Formula  Symmetry  System  Theory  Remark  Result
MoYAs3  #11  -  r²SCAN  -  mean Mo–neighbor distance (5 nearest neighbors) 2.464 Å
PdLa2BaO5  #127  P replacing O (P_O) (6-fold site), 1 in 20  GGA-PBEsol  -  total magnetic moment per cell 1 μB; maximum local spin moment 0.266 μB
Zn2HgPbTe4  #25  neutral Te-site vacancy (V_Te) (next to 2 Hg and 2 Zn), 32-atom cell  LDA  -  calculated width of the largest electronic gap close to EF 0.308 eV; calculated energy gap between occupied and unoccupied states 0.308 eV
Pb3S2Se  #11  -  LAK  doubtful  reciprocal of the direction-averaged inverse hole effective mass 0.172 m_0
Pd2LaSbP  #129  (100) face, 4.5 Å film  HSE  doubtful: it includes the strain energy of another functional's geometry  surface formation energy 0.87 J m-2
Mo9Ta2  #2  (100) face, 15.5 Å film  r²SCAN  -  work function Φ 4.06 eV
Fe7Ir  I4/mmm  (100) surface, 4.0 Å film  r²SCAN  -  N(E) within ~0.2 eV of EF 1.011 states/eV per atom; spin polarization P close to the Fermi level -66.92 %; maximum local spin moment 3.096 μB
Sb4SSe3Te2  #8  neutral Sb-site vacancy (V_Sb) (site 3 of 4), 30-atom cell  LDA  -  calculated width of the largest electronic gap close to EF 0.236 eV; calculated energy gap between occupied and unoccupied states 0.000 eV